First-principles data

With r²SCAN, we obtain for orthorhombic Ga2Mo3O12 in Pbcn, no. 60 an electron mass (along b) of 6.6 m_e, an electron mass (along c) of 7.4 m_e and an electron mass (along a) of 22 m_e.

Calculations on monoclinic CsRb2TlBr4 in P2/m, no. 10 with r²SCAN+rVV10 yield an electron mass (along b) of 0.42 m_e, an electron mass (at 17° from the normal to the ab plane) of 0.66 m_e and an electron mass (at 17° from a) of 1.6 m_e.

Calculations on C18H4Cl4N4S4 in P-1 with r²SCAN+rVV10 yield a hole mass (at 9° from [011]) of 0.47 m_e, a hole mass (at 22° from the normal to the bc plane) of 3.2 m_e and a hole mass (at 25° from [1−10]) of 7.4 m_e.

With r²SCAN+rVV10, we obtain for C4H4CoN2O6V2 in C2/c a quadrupole coupling size (V) of 5.79 MHz, a highest NQR line (V) of 1.22 MHz, a field gradient Vzz (N) of -7.26 ×10²¹ V/m², a field gradient's asymmetry (N) of 0.24, a quadrupole coupling size (N) of 3.59 MHz and a highest NQR line (N) of 2.90 MHz.

Calculations on tetragonal Ti3Ni12Sb in P4/mmm, no. 123 with r²SCAN yield a unscreened plasma energy of free electrons of 1.78 eV, a least unscreened plasma energy over polarisations of 0.89 eV, a lowest plasmon of 15.04 eV, a plasmonic quality −ε1/ε2 at 633 nm of 0.10, a sunlight absorbed by an opaque piece of 37 % and a daylight through a 10 nm film of 12 %.

With r²SCAN, we obtain for tetragonal La2Pd3PtAl4 in P-4m2, no. 115 a mean Bader charge (La) of 1.57 e, a mean Bader charge (Pd) of -2.23 e, a mean Bader charge (Pt) of -2.28 e and a mean Bader charge (Al) of 1.46 e.

With r²SCAN, we obtain for tetragonal ScTi2Rh3 in P4/mmm, no. 123 an absorption of a small sphere in water (400 to 700 nm) of 12 μm²/μm³ and an absorption of a small sphere in water (700 to 1350 nm) of 5.9 μm²/μm³.

With r²SCAN, we obtain for ScZr2Sn2 in P4/mbm an electrons per atom (filled shells, Sc 3d) of 1.8, a band centre from the Fermi level (filled shells, Sc 3d) of -1.22 eV, an electrons per atom (filled shells, Zr 4d) of 3.2, a band centre from the Fermi level (filled shells, Zr 4d) of -1.63 eV, an electrons per atom (filled shells, Sn 5s) of 1.3 and a band centre from the Fermi level (filled shells, Sn 5s) of -7.91 eV.